| formula | space group | case | theory | result |
|---|---|---|---|---|
| CaMn2P2 | P-3m1 | +1.5% uniaxial strain along [0001], other dimensions held | DFT-r2SCAN | min. optical phonon freq. at Γ (imag. as negative) 129.8 cm⁻¹ |
| BaPdAlSi2 | I4mm | - | DFT-HSE06 | min. optical phonon freq. at Γ (imag. as negative) 82.39 cm⁻¹ |
| AgHgInSe3 | Cm | - | PET-OMat-S (machine-learned potential) | min. optical phonon freq. at Γ (imag. as negative) 23.22 cm⁻¹ |
| FrNa2AsO4 | I-42m | - | DFT-r2SCAN | min. optical phonon freq. at Γ (imag. as negative) 70.13 cm⁻¹; one-third of the trace of the high-frequency dielectric tensor 2.706; static refractive index n(0) averaged over directions 1.645; birefringence (ne − no) 0.006 |